DFT results

HSE06 predicts that CaAlAsO<sub>4</sub> (Ccc2) has a calculated direct gap E<sub>g</sub>^dir of 4.61 eV and a bandgap calculated with spin–orbit coupling (SOC) of 4.61 eV.

HSE06 predicts that a-type potassium copper fluoride has a calculated direct gap E<sub>g</sub>^dir of 4.60 eV and a ρ<sub>calc</sub> of 3.83 g/cm^3.

HSE06 predicts that zinc silicate (I-42d) has a calculated direct gap E<sub>g</sub>^dir of 4.76 eV, a ρ<sub>calc</sub> of 4.63 g/cm^3 and an energy relative to competing phases of 26 meV per atom. In the lab, Zn2SiO4 (willemite, R-3) shows a band gap of 5.4 eV and a density of 4 g/cm³.

HSE06 gives CdZnTeI<sub>2</sub> (Imm2) a calculated direct gap E<sub>g</sub>^dir of 2.59 eV.